Computed values

Ti7Te (Fm-3m), at 3 GPa by SevenNet-0 (machine-learned potential) → volume per atom 17.3 A^3/atom
Sn6Ge5Pb (P3m1) by DFT (PBEsol) → ΔH$_{f}$ 0.14 eV/atom
Cr$_{2}$ScB$_{6}$ (P6/mmm, No. 191) by r2SCAN meta-GGA → D$_{calc}$ 4.654 g/cm3, avg. NN distance r$_{NN}$ 1.948 Å, lattice parameter along the a axis 5.231 Å, unit-cell parameter c 6.440 Å, ⟨d$_{NN}$⟩ (Cr site, 12-fold coordination) 2.337 Å
Y3Sc2Ga2N7 (I4/mmm), on the lattice of Y3Sc2In2N7 by HSE06 hybrid DFT → calculated lowest direct bandgap 1.087 eV